Simulation summary

| Formula | Space group | Case | Theory | Remark | Result |
|---|---|---|---|---|---|
| Si (silicon) | - | beryllium interstitial (Be_i), charge +1, spin 1/2, about D3d symmetry | r2SCAN on HSE06 geometries | - | integrated spin density summed over all Be sites 0.36 electrons; integrated spin density summed over all Si sites 0.64 electrons |
| β-gallium(III) oxide | C2/m | beryllium on the gallium site paired with a vacant gallium site (Be_Ga–Va_Ga), charge -1, spin 1/2, on the Ga site with 4 O at a mean 1.84 Å and the Ga site with 6 O at a mean 2.00 Å, about C1 symmetry | PBEsol on HSE06 geometries | this charge is never the stable one; the ground state is unsure | integrated spin density summed over all Be sites 0.00 electrons; integrated spin density summed over all Ga sites 0.01 electrons; integrated spin density summed over all O sites 0.99 electrons |
| C (carbon) | Fd-3m | beryllium substitutional (Be_C), charge 0, spin 1, about Cs symmetry | HSE06 | - | integrated spin density summed over all Be sites 0.23 electrons; integrated spin density summed over all C sites 1.77 electrons |
| 4H-SiC | P63mc | Be on Si's site next to P on C's site, 4H polytype, charge 0, spin 1/2, on the hexagonal site of Si and the quasi-cubic site of C, about C1 symmetry | HSE06 | - | integrated spin density summed over all Be sites 0.06 electrons; integrated spin density summed over all C sites 0.59 electrons; integrated spin density summed over all P sites 0.25 electrons; integrated spin density summed over all Si sites 0.09 electrons |